Q: What does HSE06 give for Cu$_{2}$HgSnSeSTe$_{2}$ [#1]?
A: The energy of mixing from Cu2HgSnSe2Te2 and Cu2HgSnS2Te2 in the C2 structure is 0.433 meV/atom.